Simulation summary

MgCdZnO3 (space group #156), (11-20) slab, 4.7 Å film by PBE => valence band maximum below the vacuum level 5.38 eV
NaCl-type LiI, (110) slab, 8.5 Å film by PBE => valence band maximum below the vacuum level 6.00 eV; vs expt.: LiI (Fm-3m): ionisation energy = 7.3 eV (photoemission threshold)
ordered BiSbSe0.5S0.5Te2, isolated sheet by HSE06 => valence band maximum below the vacuum level 5.48 eV
monoclinic InSe (space group #12), isolated sheet, 3 layers by HSE06@PBE => valence band maximum below the vacuum level 5.84 eV
GeSc2SeTe3 (space group #44), (010) slab, 8.7 Å film by LDA => valence band maximum below the vacuum level 4.72 eV
B2O3 (space group #167), isolated sheet, 1 layer by LDA => valence band maximum below the vacuum level 7.42 eV
InGaSb2 (space group P3m1), (11-20) surface, 9.1 Å film by r2SCAN => valence band maximum below the vacuum level 4.97 eV
c-BN, (110) slab, 14.0 Å film by HSE06@PBE => valence band maximum below the vacuum level 7.60 eV
BiSbTe3 (space group R3m), sheet, 1 layer by PBEsol+D3(BJ) (remark: doubtful) => valence band maximum below the vacuum level 5.08 eV
ordered Sb2S1.5Te1.5 (space group #8), isolated sheet, 2 layers by rev-vdW-DF2 (remark: doubtful) => valence band maximum below the vacuum level 5.83 eV
LiAlO2 (space group P41212), (001) surface, 6.3 Å film by HSE06 => valence band maximum below the vacuum level 7.53 eV
MnHgSeTe (space group #156), (11-20) slab, 4.4 Å film by LDA (remark: not the ground state) => valence band maximum below the vacuum level 5.08 eV